unfunctionalized hexagonal La2O3(0001), reaction La* + TiF4(g) → [1 Ti in La's place, with 1 F adsorbed]* + LaF3(g) at a top La atom (originally bonded to 6 O), 1.20 nm² supercell by HSE06-D3(BJ)//r2SCAN+rVV10 (remark: not checked against measurements) → reaction energy for the conversion step 0.30 eV
pristine bixbyite Y2O3(111) surface, reaction Y* + B(CH3)3(g) → [1 B in Y's place]* + Y(CH3)3(g) at a top Y atom (originally bonded to 5 O), 1.94 nm² supercell by RPBE//r2SCAN+rVV10 (remark: not checked against measurements) → reaction energy for the conversion step 5.47 eV
bare Cu2O(111) surface, reaction Cu* + TaCl5(g) → [1 Ta in Cu's place, with 4 Cl adsorbed]* + CuCl(g) at a top Cu atom (originally bonded to 1 O), 1.24 nm² supercell by RPBE//r2SCAN+rVV10 (remark: not checked against measurements; a state may be metastable; another spin state is close in energy; its electronic state is in doubt; the new atom lies far from the old one's site) → reaction energy for the conversion step -0.87 eV
amorphous SiO2 at a free-OH density of 1.4 nm⁻², reaction Si* + NbF5(g) → [1 Nb in Si's place, with 1 F adsorbed]* + SiF4(g) at a top Si atom (originally bonded to 4 O), 1.45 nm² supercell by ωB97M-V//r2SCAN+rVV10 (remark: not checked against measurements; a state may be metastable; another Si also takes a fifth neighbour, which the equation doesn't show; one patch of a glass that a learned potential made; the site is in a strained three-membered ring; the surface is metastable, as it has a lower form) → reaction energy for the conversion step -1.15 eV
bare CaO(100) surface, reaction Ca* + ZrCl4(g) → [1 Zr in Ca's place, with 2 Cl adsorbed]* + CaCl2(g) at a top Ca atom (originally bonded to 5 O), 1.37 nm² supercell by HSE06-D3(BJ)//r2SCAN+rVV10 (remark: not checked against measurements) → reaction energy for the conversion step -2.55 eV